Crystal	Space group	Functional	Result
tetragonal ScMnPt2	I4/mmm, No. 139	r²SCAN	mean Bader charge (Sc) 1.67 e; mean Bader charge (Mn) 0.85 e; mean Bader charge (Pt) -1.26 e
orthorhombic Ag5Au2Al	Pbam, No. 55	r²SCAN	mean Bader charge (Ag) 0.02 e; mean Bader charge (Au) -0.79 e; mean Bader charge (Al) 1.48 e
Ce2Ti2SiO9	C2/m	r²SCAN+U	mean Bader charge (Ce) 2.23 e; mean Bader charge (Ti) 2.38 e; mean Bader charge (Si) 3.31 e; mean Bader charge (O) -1.39 e
orthorhombic SrCaCuAu	Amm2, No. 38	r²SCAN	mean Bader charge (Sr) 1.31 e; mean Bader charge (Ca) 1.34 e; mean Bader charge (Cu) -1.01 e; mean Bader charge (Au) -1.63 e